DFT results

Task: estimate the CAM-B3LYP result for Ca₃Bi₃As₂PSeS₂ (space group P1).
Answer: theoretical energy gap 3.73 eV

Q: What does PBEsol give for Mg₆Y₂Zr(101̄0) surface (space group P6/mmm) (film 7.7 angstroms in thickness)?
A: The theoretical energy gap is 0.00 eV.

Q: What does vdW-DF3-opt1 give for YAgAl (space group P-62m)?
A: The theoretical energy gap is 0.00 eV.

Q: What does HSE06 give for Ag₃SbO₄ (space group P4̄3n) (remark: doubtful)?
A: The theoretical energy gap is 0.42 eV.

Q: What does LDA give for the (110) surface of Zr4In2N (space group I41/amd) (7.8 Å film)?
A: The theoretical energy gap is 0.00 eV.

Task: estimate the r2SCAN+SOC result for D019 Ti₃Sn(101̄1) surface (space group P6₃/mmc) (film 3.4 angstroms in thickness).
Answer: theoretical energy gap 0.00 eV

Q: What does HSE06 give for the (001) surface of ScCuSe2 (space group C2/m) (11.7 Å film)?
A: The theoretical energy gap is 1.77 eV.

Task: estimate the N12-SX result for SrLa₂SnO₆ (space group P2₁/c).
Answer: theoretical energy gap 3.51 eV

Task: estimate the HSE06 result for ordered Cd₀.₂₅Zn₀.₇₅Se₀.₇₅Te₀.₂₅(112̄0) surface (space group P3m1) (film 6.2 angstroms in thickness).
Answer: theoretical energy gap 2.76 eV

Q: What does LDA (VWN) give for La₄InGa₂ (space group R3̄m)?
A: The theoretical energy gap is 0.00 eV.

Task: estimate the WC result for ordered NaNbSe₁.₅S₀.₅(112̄0) surface (space group P3m1) (film 5.2 angstroms in thickness).
Answer: theoretical energy gap 0.20 eV

Task: estimate the HSE06 result for YZrAs(100) surface (space group P4/nmm) (film 10.2 angstroms in thickness).
Answer: theoretical energy gap 0.00 eV

Q: What does HSE06 give for W₂IrPt(110) surface (space group P4/mmm) (film 9.6 angstroms in thickness)?
A: The theoretical energy gap is 0.00 eV.

Q: What does r2SCAN give for alpha-Mg₂C₃(100) surface (film 10.5 angstroms in thickness)?
A: The theoretical energy gap is 1.56 eV.

Task: estimate the HSE06 result for CrAsTe(001) surface (space group P2₁3) (film 9.4 angstroms in thickness).
Answer: theoretical energy gap 0.68 eV

Task: estimate the PBEsol result for Sr₂VN₃(001) surface (space group C2/c) (film 12.2 angstroms in thickness).
Answer: theoretical energy gap 1.67 eV

Task: estimate the HSE06 result for Cs₂K₂ZnBi₂ (space group R3̄m).
Answer: theoretical energy gap 0.94 eV

Q: What does PBEsol+DMFT give for Rh3Cu4 (space group I4/mmm)?
A: The theoretical energy gap is 0.00 eV.

Task: estimate the HSE06 result for In(101̄0) surface (space group P6₃/m) (film 10.1 angstroms in thickness).
Answer: theoretical energy gap 0.00 eV
In experiments on bulk In (I4/mmm), the band gap is 0 eV (a metal, no gap).

Task: estimate the HSE06 result for Sc₅PtAu₄(110) surface (space group P4/mmm) (film 9.4 angstroms in thickness).
Answer: theoretical energy gap 0.00 eV

Q: What does PBEsol give for ZnInGeAs₃ (space group Cm)?
A: The theoretical energy gap is 0.00 eV.

Q: What does WC give for K₂TlBr₃(001) surface (space group Immm) (film 20.9 angstroms in thickness)?
A: The theoretical energy gap is 3.47 eV.

Q: What does HISS give for the (001) surface of NaRuBi2O6 (space group P21/c) (16.0 Å film) (remark: not the ground state)?
A: The theoretical energy gap is 2.12 eV.

Q: What does r2SCAN give for MoCo₃Si₅(112̄0) surface (space group P3m1) (film 7.5 angstroms in thickness)?
A: The theoretical energy gap is 0.00 eV.